Simulation summary

Compound	Space group	Method	Perceptual lightness L*	Redness (a*)	CIELAB b*	CIELAB chroma C*
MgPtZn₄	No. 191	r²SCAN	86	1	3	3
LaIr₂GeAs	No. 129	r²SCAN	72	3	-1	3
CrS2	P-3m1	r2SCAN+rVV10	62	2	-4	4
Hf₃Zr₂Rh₃	No. 71	r²SCAN	80	1	10	10
Ti3Ni2Cu3	P-62m	r²SCAN	78	3	-1	3
Y₅CSe₄	No. 87	r²SCAN	45	4	-17	17
CeIr₂Ge₂	No. 129	r²SCAN	77	-4	5	6
fcc ruthenium monohydride	-	r²SCAN	89	-3	3	4
HfNi₂B₄	No. 71	r²SCAN	76	2	8	9
TaTe₅	No. 63	r2SCAN+rVV10	71	-1	0.00	1
MgRh₄Zn₂Al	No. 123	r²SCAN	76	0.00	-1	1
Sr₂Pd₆BiSb	No. 12	r²SCAN	77	1	1	1
GaAlBi2	R3m	r2SCAN+rVV10	70	3	2	3
YCu2As2O4Te2	C2/m	r²SCAN	64	-4	-3	5
HfTa₂P	No. 63	r²SCAN	76	2	2	3
Mo₁₂PtGe₃	No. 47	r²SCAN	83	1	1	1